{"formula": "WMoSiGe₃", "sg": "Cm, no. 8", "xc": "DFT (r2SCAN)", "density of states within about 0.4 eV of the Fermi level [states/eV per atom]": 0.175}
{"formula": "ZrTeSe₄", "sg": "C2/m, no. 12", "case": "two-dimensional structure, 1 layer thick", "xc": "HSE06+D3", "ionization potential [eV]": 5.95}
{"formula": "GaAlSSe₂(010) surface", "sg": "Cc, no. 9", "case": "thickness t = 23.0 Å", "xc": "DFT (r2SCAN)", "surface energy [J/m²]": 0.38}
{"formula": "Tl₂SeI₄(101) surface", "sg": "I4/mmm, no. 139", "case": "thickness t = 17.6 Å", "xc": "HISS", "ionization potential [eV]": 6.13}
{"formula": "ZnInNO", "sg": "Pca2₁, no. 29", "case": "neutral vacancy on the In sublattice (VIn), 32-atom host supercell, chemical potentials taken from the elemental phases", "xc": "DFT (r2SCAN)", "defect formation energy [eV]": 5.96}
{"formula": "La₆GaSn₂(101̄0) surface", "sg": "P6̄2m, no. 189", "case": "thickness t = 14.1 Å", "xc": "DFT (PBEsol)", "work function [eV]": 2.73}
{"formula": "TaNbAgS₄", "sg": "P3m1, no. 156", "xc": "r2SCAN+D3(BJ)", "lattice constant a [Å]": 3.353, "lattice constant c [Å]": 13.36, "density [g/cm³]": 6.507, "mean distance to the nearest neighbour [Å]": 2.445, "mean spacing of the layers [Å]": 13.36}
{"formula": "Mg2Cd2SeTe3", "sg": "R3m", "case": "neutral Te vacancy (site 3 of 3), 32-atom cell, from the pure elements", "xc": "vdW-DF2", "remark": "doubtful: it includes the strain energy of another functional's geometry", "defect formation energy [eV]": 1.83}
{"formula": "Co₄Pd₃", "sg": "Immm, no. 71", "xc": "MEAM (force field)", "remark": "doubtful: it relaxed to a cell whose proportions differ from the given one's by over 8%", "shear modulus (Hill average) [GPa]": 87.50, "Young's modulus (Hill average) [GPa]": 232.3, "Poisson's ratio (Hill average)": 0.327, "longitudinal speed of sound in a polycrystal [km/s]": 5.749, "transverse speed of sound in a polycrystal [km/s]": 2.912, "elastic Debye temperature [K]": 415.9}
{"formula": "ZrBi(001) surface", "sg": "P4/nmm, no. 129", "case": "thickness t = 12.5 Å", "xc": "DFT (LDA)", "work function [eV]": 4.63}
{"formula": "Ti2TaMn", "sg": "P4/mmm", "case": "Zr substituting for Ti, 1 in 16", "xc": "DFT (PBEsol)", "substitution energy [eV]": 0.57}
{"formula": "GdAgCu4", "sg": "F-43m", "case": "neutral H interstitial, 24-atom cell", "xc": "HSE12s", "density of states within about 0.4 eV of the Fermi level [states/eV per atom]": 0.335, "spin polarisation near the Fermi level [%]": -11.24, "net spin moment of the cell [μB]": 29.19}